Computed values

formula & space group & case & functional & net spin moment [Bohr magnetons per atom] \\
\hline
ThCr2Si2-type ErFe2Ge2 & I4/mmm & - & hybrid DFT (HSE06) & 1.07 \\
magnesium scandium manganese oxide (MgSc$_{2}$MnO$_{6}$) & R-3, no. 148 & (11-20) surface, thickness t = 10.5 Å & HSEsol & 0.30 \\
MnCo$_{3}$Ni$_{4}$Al$_{8}$ intermetallic & I4/mmm, no. 139 & - & DFT (r2SCAN) & 0.40 \\
chromium aluminum fluoride (CrAlF$_{6}$) & R-3, no. 148 & (11-20) surface, thickness t = 9.9 Å & r2SCAN+rVV10 & 0.38 \\
Hf2Mn3Ge & P63/mmc & (10-10) surface, 8.5 Å film & HISS & 1.62 \\
Nb$_{6}$Mn$_{5}$Ru intermetallic & Immm, no. 71 & (001) surface, thickness t = 6.5 Å & MS-B86bl & 0.43 \\
UPt$_{3}$ intermetallic & P6$_{3}$/mmc, no. 194 & (0001) surface, thickness t = 7.4 Å & hybrid DFT (HSE06) & 0.42 \\
CoPt$_{2}$Ni$_{3}$ intermetallic & P3m1, no. 156 & (11-20) surface, thickness t = 7.9 Å & DFT (r2SCAN) & 0.88 \\